DFT results

r2SCAN+rVV10 predicts that Mg8Cd16Zn7MoSe32 (space group C2, No. 5) has a calculated band gap E_g of 0.21 eV.
r2SCAN+rVV10 predicts that HgSnBi2 (space group I-42d) has a calculated density of 8.08 g/cm^3, an E_hull (compound itself excluded from the hull) of 144 meV atom⁻¹, a cohesive energy E_c of 2.15 eV/atom and an electronic DOS g(E_F) of 0.15 per eV per atom.
r²SCAN gives ZrMo2O8 (zirconium(IV) molybdate) (space group Pmn21, No. 31) a calculated density of 3.42 g/cm^3, an E_hull (compound itself excluded from the hull) of 8 meV atom⁻¹ and a cohesive energy E_c of 6.13 eV/atom. Experimentally, ZrMo2O8 (phase not stated) has a density of 3.9 g/cm³.
r²SCAN gives the (111) surface of Pd5Si2 (space group C2/c) (remark: on (111), next to Pd) a r2SCAN E_act for H2_ads dissociation of 0.43 eV, an adsorption energy ΔE_ads of H2 dissociated into neighboring fragments, calculated with r2SCAN of -0.28 eV and a r2SCAN TS energy for H2 dissociation relative to the gas-phase molecule and clean surface of -0.01 eV.
r²SCAN predicts that TiV2S3 (space group Pnma, No. 62) (spin polarization neglected) has a mean atomic volume of 14.2 Å^3/atom.
r²SCAN predicts that CaNdTe2 (space group P4/nmm, No. 129) has a modulus of rigidity of 28 GPa and a Young's modulus of elasticity of 72 GPa.
r²SCAN predicts that Y2MgCo2 (space group Immm, No. 71) has a modulus of rigidity of 29 GPa and a Young's modulus of elasticity of 77 GPa.
r2SCAN+rVV10 predicts that Ba4As3 (space group I-43d, No. 220) has a calculated band gap E_g of 0.00 eV.
r2SCAN+rVV10 gives a (10-3)-oriented surface of NbSe3 (niobium triselenide) (space group P21/m, No. 11) (remark: perhaps lowered by a distortion) an E_surf of 0.28 J/m².
r²SCAN predicts that Mg2AuBS4 (space group I-42m) (remark: no self-trapped carrier was found) has a hole self-trapping energy of 0.00 eV.
r²SCAN predicts that the (30-31) CaRh6As4 surface (space group P-6m2, No. 187) has an E_surf of 1.40 J/m².
r²SCAN gives Hf2InN (space group P63/mmc, No. 194) a mean atomic volume of 16.7 Å^3/atom.
r2SCANh predicts that CuNbO3F (space group P-1, No. 2) has a calculated direct band gap of 3.43 eV, a calculated density of 4.98 g/cm^3 and an E_hull (compound itself excluded from the hull) of 4 meV atom⁻¹.
r²SCAN gives the (321) surface of TbFe8Al4 (space group I4/mmm) an E_surf of 2.01 J/m².
r²SCAN gives Re3Fe (space group I4/mmm, No. 139) a net magnetic moment μ of 0.00 μB per atom.
r²SCAN gives AgGa7Si8O28 (space group P1) a calculated density of 4.32 g/cm^3, an E_hull (compound itself excluded from the hull) of 68 meV atom⁻¹ and a cohesive energy E_c of 5.60 eV/atom.